Computed values

Compound; Symmetry; System; Method; Remark; Substitution energy E_sub [eV]
Na2PbCdCl6; R3; Ag substituting for Na (site 1 of 2), 1 in 8; LDA; doubtful: it includes the strain energy of another functional's geometry; 3.0